- wolframite nickel tungstate, +1.5% strain applied along the [010] axis: WC net magnetic moment μ 0.33 μB/atom
- CrAsSe (Pca2₁), up-up-down-down antiferromagnetic order: HSE net magnetic moment μ 0.00 μB/atom
- Cr2Ni2C (R-3m), on the lattice of Cr2Rh2C: vdW-DF2 net magnetic moment μ 0.31 μB/atom
- infinite-layer CaCoO₂ (P4/mmm), 4 GPa: GGA-PBEsol net magnetic moment μ 0.43 μB/atom
- cesium hexafluoromanganate(IV) (P-3m1), (0001) in-plane biaxial strain of -1%: r²SCAN net magnetic moment μ 0.33 μB/atom
- Rb2CoF6 (Fm-3m), -3.6% uniaxial strain along [001]: GGA-PBEsol net magnetic moment μ 0.11 μB/atom
- MgVI₄ (C2/m), collinear up-up-down state: rev-vdW-DF2 net magnetic moment μ 0.17 μB/atom
- VCd₃ (Pm-3m): PBEsol+SOC (remark: not the ground state) net magnetic moment μ 0.68 μB/atom